First-principles data

With RPBE//r²SCAN+rVV10, we obtain for the reaction O-WCl5* + NH3 → O-WCl4(NH2)* + HCl (co-reactant's ligand exchange; following O-H* + WCl6 → O-WCl5* + HCl; the grafted W is bonded to one O of the surface) on α-cristobalite SiO₂(101) with a single-silanol density of 4.9 nm⁻² (1.63 nm² cell) (remark: not checked against measurements) an E(pre-reaction complex) − E(surface) − E(gas-phase reactant) of -0.37 eV, a net energy change from isolated reactants to isolated products of -0.05 eV, a reaction energy ΔEr before product desorption, referenced to the separated reactants of 0.08 eV and a gaseous product desorption energy of -0.12 eV.